Computed values

HSE06 on r2SCAN+rVV10 geometries predicts that a slab model of the antipolar orthorhombic Pbca HfO2 (100) surface (free-standing, 6 cation layers) ((a, b, c) = (10.0, 5.2, 5.0) Å for indexing, bare slab in a (2 × 1) simulation cell) (remark: not checked against measurements; the k-mesh can miss a band edge) has an ionisation energy (mean of both faces) of 8.87 eV, an electron affinity (mean of both faces) of 3.43 eV and a theoretical band gap (counting any surface states) of 5.44 eV.

r2SCAN+rVV10 gives a substrate-free film of 6 cation layers cut parallel to (110) from crystalline SnO2 of the α-PbO2 structure type (Pbcn) (Miller indices referred to a 4.7 × 5.7 × 5.2 Å cell, clean surface) (remark: the same calculation in HSE06 missed its lab check; the k-mesh can miss a band edge) an ionisation energy (from the bulk band edge, mean of both faces) of 7.91 eV.

one-shot HSE06 on r2SCAN+rVV10 orbitals and geometries predicts that an isolated slab with 5 metal-atom layers built from bulk P42/nmc Hf0.5Zr0.5O2 in the (101) orientation (indexed with a = 3.6 Å, b = 3.6 Å, c = 5.2 Å, alternating Hf/Zr layers, coverage of 3 NH3 per 45 Å² surface cell on each side) (remark: not checked against measurements; it may have no barrier to the lower form; some molecules are loosely bound and turn easily; sensitive to the arrangement of H; only metastable; the k-mesh can miss a band edge) has an ionisation energy (face with the higher vacuum level) of 5.62 eV, an ionisation energy (face with the lower vacuum level) of 5.25 eV, an electron affinity (face with the higher vacuum level) of 1.04 eV, an electron affinity (face with the lower vacuum level) of 0.68 eV and a theoretical band gap (counting any surface states) of 4.58 eV.

HSE06 on r2SCAN+rVV10 geometries gives a free-standing (110) film of 5 cation layers cut from zinc blende (F-43m) GaN (Miller indices referred to a 4.5 × 4.5 × 4.5 Å cell, clean surface) (remark: this method missed its lab check; the k-mesh can miss a band edge) an ionisation energy (from the bulk band edge, mean of both faces) of 6.66 eV.

HSE06 on r2SCAN+rVV10 geometries predicts that a free-standing (100) film of 6 cation layers cut from antipolar orthorhombic (Pbca) ZrO2 (indexed on a 10.1 × 5.3 × 5.1 Å cell, with 1 × (O added as a peroxide) on each face per 27 Å² cell) (remark: this method missed its lab check; the k-mesh can miss a band edge) has an ionisation energy (from the bulk band edge, mean of both faces) of 8.57 eV.

HSE06 on r2SCAN+rVV10 geometries gives a free-standing (112) film of 6 cation layers cut from anatase (I41/amd) TiO2 (with 3 H2O taken up on each face per 29 Å² cell) (remark: not checked against measurements; some molecules are loosely bound and turn easily; sensitive to the arrangement of H; the k-mesh can miss a band edge) an ionisation energy (mean of both faces) of 7.83 eV, an electron affinity (mean of both faces) of 3.99 eV and a theoretical band gap (counting any surface states) of 3.84 eV.

one-shot HSE06 on r2SCAN+rVV10 orbitals and geometries predicts that a freestanding (100)-oriented film of rocksalt MgO (Fm-3m, 8 cation layers thick) (zero adsorbate coverage) (remark: not checked against measurements; the k-mesh can miss a band edge) has an ionisation energy (mean of both faces) of 6.26 eV, an electron affinity (mean of both faces) of 1.15 eV and a theoretical band gap (counting any surface states) of 5.10 eV.

one-shot HSE06 on r2SCAN+rVV10 orbitals and geometries predicts that a free-standing (110) film of 3 cation layers cut from α-PbO2-type (Pbcn) GeO2 (indexed on a 4.3 × 5.3 × 4.8 Å cell, bare) (remark: not checked against measurements; the k-mesh can miss a band edge) has an ionisation energy (mean of both faces) of 8.91 eV, an electron affinity (mean of both faces) of 5.26 eV and a theoretical band gap (counting any surface states) of 3.64 eV.

one-shot HSE06 on r2SCAN+rVV10 orbitals and geometries gives a free-standing (001) film of 6 cation layers cut from polar orthorhombic (Pca21) Hf0.5Zr0.5O2 (polar axis c, Hf and Zr in alternate planes, 1×2 cell, with 2 × (OH⁻ added on the positive face and H⁺ added on the negative face), doped with 1 Ti for Hf per 53 Å² cell, dopants in the outermost cation layer at the polarization's positive face) (remark: not checked against measurements; sensitive to the arrangement of H; the k-mesh can miss a band edge) an ionisation energy (polarization's positive face) of 7.54 eV, an ionisation energy (polarization's negative face) of 6.68 eV, an electron affinity (polarization's positive face) of 2.35 eV, an electron affinity (polarization's negative face) of 1.49 eV and a theoretical band gap (counting any surface states) of 5.19 eV.

one-shot HSE06 on r2SCAN+rVV10 orbitals and geometries predicts that a free-standing (-111) film of 6 cation layers cut from monoclinic (P21/c) HfO2 (bare, doped with 2 Al for Hf and 1 O vacancy per 44 Å² cell, dopants in the outermost cation layer) (remark: not checked against measurements; the k-mesh can miss a band edge) has an ionisation energy (face near the dopants) of 7.77 eV, an ionisation energy (far face) of 7.59 eV, an electron affinity (face near the dopants) of 2.37 eV, an electron affinity (far face) of 2.20 eV and a theoretical band gap (counting any surface states) of 5.40 eV.

one-shot HSE06 on r2SCAN+rVV10 orbitals and geometries gives a free-standing (10-11) film of 8 cation layers cut from hexagonal (P-3m1) La2O3 (Miller indices referred to a 3.9 × 3.9 × 6.1 Å cell, clean surface) (remark: not checked against measurements; the k-mesh can miss a band edge) an ionisation energy (mean of both faces) of 3.08 eV, an electron affinity (mean of both faces) of 0.86 eV and a theoretical band gap (counting any surface states) of 2.22 eV.

r2SCAN+rVV10 predicts that a free-standing (11-20) film of 10 cation layers cut from wurtzite (P63mc) ZnO (in-plane lattice relaxed, with areas as cut, bare) (remark: the same calculation in HSE06 missed its lab check; the k-mesh can miss a band edge) has an ionisation energy (from the bulk band edge, mean of both faces) of 6.25 eV.